DFT results

* corundum (alumina), N incorporated on the O sublattice (NO), charge 0, spin 1/2, about C2 symmetry, nucleus: Al with 5 O at 1.84 to 2.02 Å and 1 N at 2.02 Å, 2.02 Å from the atom with the most spin, mean of 2 alike: HSE06 (remark: the isotropic part lacks core polarization) isotropic component of the aluminum-27 hyperfine interaction 5.43 MHz, ²⁷Al dipolar hyperfine coupling b (A∥ = a_iso + 2b) 3.76 MHz
* wurtzite AlN (space group P63mc), Cl on N's site, charge -1, spin 1/2, about Cs symmetry, nucleus: Al with 3 N at 1.88 to 1.97 Å and 1 Cl at 2.36 Å, 2.94 Å from the atom with the most spin, mean of 2 alike: DD-PBE0 on HSE06 geometries (remark: the isotropic part lacks core polarization) isotropic component of the aluminum-27 hyperfine interaction 218 MHz, ²⁷Al dipolar hyperfine coupling b (A∥ = a_iso + 2b) 16.9 MHz